Computed values

With transition-state theory on rev-vdW-DF2//r2SCAN+rVV10, we obtain for the reaction SiHCl3(g) → SiHCl2* + Cl* (dissociative adsorption; the two halves go to facing atoms of two dimer rows) at whichever two nearby dimer atoms give the lowest path (bare Si and bare Si) on clean silicon-terminated germanium (001) surface, 2×1 (A = 2.56 nm² per surface cell) (remark: r2SCAN+rVV10 missed its lab check on barriers; a barrierless path may exist) a log10(rate/s⁻¹) per free site from the gas at 1 Torr, 300 °C of 2.3, a log10(rate/s⁻¹) per free site from the gas at 1 Torr, 400 °C of 2.2, a log10(rate/s⁻¹) per free site from the gas at 1 Torr, 500 °C of 2.1, a log10 k<sub>ads</sub>→TS (k in s⁻¹) at 300 °C of 10.4, a log10 k<sub>ads</sub>→TS (k in s⁻¹) at 400 °C of 10.7 and a log10 k<sub>ads</sub>→TS (k in s⁻¹) at 500 °C of 10.9. Calculations on the etch step (*Si)2(*SiF)SiF + HF(g) → (*Si)(*SiF)SiF2 + *SiH (HF breaking the Si-Si back bond; biaxially strained by +2%) on F-Si(100) surface (2×1, 1 F on each dimer atom) (simulation cell of 1.23 nm²) with transition-state theory on rev-vdW-DF2//r2SCAN+rVV10 (remark: r2SCAN+rVV10 missed its lab check on barriers) yield a log10(r/s⁻¹) for barrier crossing per vacant site from the gas at 1 Torr and 25 °C of -14.7, a log10(r/s⁻¹) for barrier crossing per vacant site from the gas at 1 Torr and 250 °C of -7.1, a log10(r/s⁻¹) for barrier crossing per vacant site from the gas at 1 Torr and 600 °C of -3.0, a log10 of the elementary-step rate constant in s⁻¹ from the adsorbed state at T = 25 °C of -10.9, a log10 of the elementary-step rate constant in s⁻¹ from the adsorbed state at T = 250 °C of -1.0 and a log10 of the elementary-step rate constant in s⁻¹ from the adsorbed state at T = 600 °C of 4.2. Calculations on the reaction O-SiH(NMe2)2* + H2O → O-SiH(NMe2)(OH)* + HNMe2 (co-reactant's ligand exchange; following O-H* + SiH(NMe2)3 → O-SiH(NMe2)2* + HNMe2; the grafted Si is bonded to one O of the surface) on amorphous SiO<sub>2</sub> with 4.1 OH groups per square nanometer (A = 1.45 nm² per surface cell) with transition-state theory on HSE06-D3(BJ)//r2SCAN+rVV10 (remark: r2SCAN+rVV10 missed its lab check on barriers; a higher saddle may lie on the way; one patch of a glass that a learned potential made) yield a log10(rate/s⁻¹) per free site from the gas at 1 Torr, 100 °C of 1.9, a log10(rate/s⁻¹) per free site from the gas at 1 Torr, 200 °C of 2.1, a log10(rate/s⁻¹) per free site from the gas at 1 Torr, 300 °C of 2.3, a log10(rate/s⁻¹) per free site from the gas at 1 Torr, 400 °C of 2.5, a log10 k<sub>ads</sub>→TS (k in s⁻¹) at 100 °C of 6.3 and a log10 k<sub>ads</sub>→TS (k in s⁻¹) at 200 °C of 7.8.